We ran GGA-PBEsol on ordered Hf0.5Ti0.5O2 (P-4m2, tetragonal) (under an applied pressure of 6 GPa) (remark: doubtful) and found that its directionally averaged hole effective mass (harmonic mean) is 1.105 m_0. We ran RPBE on ordered Ba0.5Ca0.5ZrO3 (Imm2, orthorhombic) (remark: doubtful) and found that its directionally averaged hole effective mass (harmonic mean) is 2.381 m_0. We ran r²SCAN on ordered YSc0.5Ga0.5N2 (R-3m, rhombohedral) (-4.5% uniaxial deformation along [1-100]) and found that its directionally averaged hole effective mass (harmonic mean) is 0.494 m_0, its elastic strain energy is 19.31 meV per atom and its uniaxial normal stress (compression negative) is -11.96 GPa. When ZnCd5Te6 (P31m, trigonal) is calculated with GGA-PBEsol, the directionally averaged hole effective mass (harmonic mean) is 0.174 m_0.